When the reaction Ru(dmpd)2* + O* → Ru(CH3C(CH2)CC(CH2)CH3)(dmpd)* + OH* on Ru(10-11) (dmpd: 2,4-dimethylpentadienyl) is calculated with rev-vdW-DF2, the breaking C-H bond distance at the TS is 1.56 Å, the forming H-O bond distance at the TS is 1.19 Å, the ν‡ (magnitude of the imaginary frequency, fixed slab) is 1171 cm^-1, the Bader charge on the adsorbate in the transition state (net) is -0.95 e and the ZPE difference between transition state and initial state is -0.17 eV.
We ran rev-vdW-DF2 on the reaction Ir(CH2CHCH2)3* + O* → Ir(CH2CHCH2)2(CH2CCH2)* + OH* on Ir(211) precovered with 7.7 O per nm² (1.82 nm² cell) (remark: the surface itself rearranges; the layer rearranges into a higher form than its reference, and a lower one may exist) and found that its breaking C-H bond distance at the TS is 1.41 Å, its forming H-O bond distance at the TS is 1.21 Å, its ν‡ (magnitude of the imaginary frequency, fixed slab) is 1440 cm^-1, its Bader charge on the adsorbate in the transition state (net) is -0.36 e and its ZPE difference between transition state and initial state is -0.17 eV.
When the surface reaction CH2C(O)CHC(O)O(ads) + O(ads) → CHC(O)CHC(O)O(ads) + OH(ads) on Rh(100) is calculated with rev-vdW-DF2, the breaking C-H bond distance at the TS is 1.53 Å, the forming H-O bond distance at the TS is 1.16 Å, the ν‡ (magnitude of the imaginary frequency, fixed slab) is 1177 cm^-1, the Bader charge on the adsorbate in the transition state (net) is -1.78 e and the ZPE difference between transition state and initial state is -0.15 eV.